First-principles data

At the DFT (r2SCAN) level, CsLi2As in #59 shows a volume of 26.9 Å³ per atom. At the hybrid DFT (HSE06) level, BaSr2Mg in #225 shows a bulk modulus of 13 GPa. According to PET-OMat-S (machine-learned potential), MnPd5 in #189 ([1-100]–[11-20] shear strain: +6.75%) (remark: not the ground state; without LO-TO splitting) has a highest zone-center phonon frequency of 205 cm⁻¹. At the hybrid DFT (HSE06) level, NdInOSe2 in #129 (1.5 GPa) shows a largest spin moment on one atom of 2.887 μB. According to DFT (r2SCAN), K2PtSe2 in #36 has a volume of 27.9 Å³ per atom. According to r2SCAN+D3(BJ), AgBrCl in #11 (ε = +2% along [010], all other strain components zero) (remark: without LO-TO splitting) has a highest zone-center phonon frequency of 234 cm⁻¹. At the DFT-PBEsol level, Ba3SrMg4 in Im-3m shows a formation energy of -0.06 eV per atom. According to DFT-PBEsol, TaWGeSi3 in #99 has a bulk modulus of 202 GPa. At the DFT-PBEsol level, InAuNiSn in #156 ((11-20) in-plane biaxial strain of +0.75%) shows a volume of 19.3 Å³ per atom. According to vdW-DF, Cu2CaSnSSe3 in #8 has a hole mass (harmonic mean over directions) of 0.766 m_e. At the HISS level, La2MgZnN in #123 (1.5 GPa) shows a calculated band gap of 0.00 eV. At the DFT-PBEsol level, CeCo2P2 in I4/mmm shows a formation energy of -1.09 eV per atom. According to PET-OMat-S (machine-learned potential), MnPd2Ga in #225 has a formation energy of -0.47 eV per atom. When MnPd2Ga (Fm-3m) is measured, the formation enthalpy is -218 kJ/mol, or -0.565 eV/atom (L21). At the HISS level, ordered Ba0.375Sr0.625Sn2 in #6 (remark: doubtful: so small a gap may close between the k-points) shows a calculated band gap of 0.09 eV. At the r2SCAN0 level, CsGeSbCl6 in P312 shows a calculated smallest direct gap of 4.872 eV. At the evGW@r2SCAN level, KAuC2 in #123 shows a calculated smallest direct gap of 4.355 eV.